Crystal, Symmetry, Case, Functional, Remark, Result
monoclinic WO3, P21/c, uniaxial strain ε = +1% along [010], PBEsol, -, "energy relative to the unstrained cell 0.207 meV/atom; uniaxial stress, positive in tension -0.113 GPa"
CdSnSb2 (cadmium tin antimonide), I-42d, -1.5% biaxial strain parallel to (001), PBEsol, -, "energy relative to the unstrained cell 2.906 meV/atom; mean in-plane stress, positive in tension -0.825 GPa"
Y2ScInN4 (yttrium scandium indium nitride), R-3m, +2% biaxial strain parallel to (10-10), PET-MAD-S 1.6+D3(BJ) (machine-learned potential), -, "energy relative to the unstrained cell 11.70 meV/atom; mean in-plane stress, positive in tension 6.880 GPa"
Nb2MnCoSb2 (niobium manganese cobalt antimonide), R3m, uniaxial strain ε = -1.5% along [11-20], PBE, -, "energy relative to the unstrained cell 2.379 meV/atom; uniaxial stress, positive in tension -2.814 GPa"
MgZnO2 (magnesium zinc oxide), R-3m, +2% biaxial strain parallel to (0001), CHGNet 0.3.0 (machine-learned potential), -, "energy relative to the unstrained cell 6.723 meV/atom; mean in-plane stress, positive in tension 5.133 GPa"
hcp Co, P63/mmc, "+1.6% biaxial strain in the (0001) plane, other dimensions held", r2SCAN, doubtful, energy relative to the unstrained cell 9.431 meV/atom
MgGeO3, Cm, uniaxial strain ε = +0.5% along [100], PBEsol, -, "energy relative to the unstrained cell 0.052 meV/atom; uniaxial stress, positive in tension 0.510 GPa"
GeSiO4, C2221, -0.5% biaxial strain parallel to (010), PBEsol, -, "energy relative to the unstrained cell 0.102 meV/atom; mean in-plane stress, positive in tension -0.221 GPa"
Al3InN4 (aluminum indium nitride), Cm, "+1.5% [010] uniaxial strain, lateral dimensions fixed", r2SCAN, -, "energy relative to the unstrained cell 2.577 meV/atom; uniaxial stress, positive in tension 4.963 GPa"
ZnTa2O6 (zinc tantalum oxide), P42/mnm, uniaxial strain ε = -2.4% along [110], PBE, -, "energy relative to the unstrained cell 6.953 meV/atom; uniaxial stress, positive in tension -7.620 GPa"
Nb3Mo5N8 (niobium molybdenum nitride), Cm, "+1.6% [100] uniaxial strain, lateral dimensions fixed", PET-MAD-S 1.6 (machine-learned potential), -, "energy relative to the unstrained cell -2.311 meV/atom; uniaxial stress, positive in tension 2.936 GPa"
TiVO4 (titanium vanadium oxide), P21/c, "(001) plane strained biaxially by +1.5%, remaining dimensions unchanged", MACE-MPA-0 (machine-learned potential), -, "energy relative to the unstrained cell 6.285 meV/atom; mean in-plane stress, positive in tension 5.990 GPa"
Tl2SiF6, Fm-3m, "(111) plane strained biaxially by -3%, remaining dimensions unchanged", rev-vdW-DF2, -, "energy relative to the unstrained cell 5.952 meV/atom; mean in-plane stress, positive in tension -2.063 GPa"
ScAlO3 (scandium aluminum oxide), Cm, "-2.4% [100] uniaxial strain, lateral dimensions fixed", r2SCAN, -, "energy relative to the unstrained cell 4.572 meV/atom; uniaxial stress, positive in tension -5.675 GPa"
CoNi4Si10, R-3m, -0.75% uniaxial strain along [0001], SevenNet-0 (machine-learned potential), -, "energy relative to the unstrained cell 0.222 meV/atom; uniaxial stress, positive in tension -0.694 GPa"
W4Mo3, C2/m, "+1.5% uniaxial strain along [001], other dimensions held", EAM (force field), -, "energy relative to the unstrained cell 5.238 meV/atom; uniaxial stress, positive in tension 6.951 GPa"
IrCo2Pt, I-4m2, +0.5% biaxial strain in the (100) plane, SevenNet-0 (machine-learned potential), -, "energy relative to the unstrained cell 0.233 meV/atom; mean in-plane stress, positive in tension 0.548 GPa"
gahnite (ZnAl2O4), -, uniaxial strain ε = +2.25% along [111], rigid-ion Morse (force field), -, "energy relative to the unstrained cell 4.761 meV/atom; uniaxial stress, positive in tension 7.315 GPa"
HfTiSi2 (hafnium titanium silicide), P21/m, uniaxial strain ε = -1% along [010], PET-OMat-S (machine-learned potential), -, "energy relative to the unstrained cell 0.839 meV/atom; uniaxial stress, positive in tension -1.729 GPa"
intermetallic RbAu, Pm-3m, "(001) plane strained biaxially by -4.5%, remaining dimensions unchanged", PBE, -, "energy relative to the unstrained cell 15.25 meV/atom; mean in-plane stress, positive in tension -1.569 GPa"
h-BN, -, uniaxial strain ε = +2% along [11-20], rev-vdW-DF2, -, "energy relative to the unstrained cell 8.904 meV/atom; uniaxial stress, positive in tension 15.99 GPa"
intermetallic FeNi2, I4/mmm, +0.8% biaxial strain parallel to (001), SevenNet-0 (machine-learned potential), -, "energy relative to the unstrained cell 0.482 meV/atom; mean in-plane stress, positive in tension 0.872 GPa"
anatase TiO2, I41/amd, -1% biaxial strain parallel to (001), Buckingham (force field), -, "energy relative to the unstrained cell 3.035 meV/atom; mean in-plane stress, positive in tension -4.367 GPa"
TaWC2 (tantalum tungsten carbide), C2/m, "(001) plane strained biaxially by -2.25%, remaining dimensions unchanged", MACE-MPA-0 (machine-learned potential), -, "energy relative to the unstrained cell 31.12 meV/atom; mean in-plane stress, positive in tension -21.74 GPa"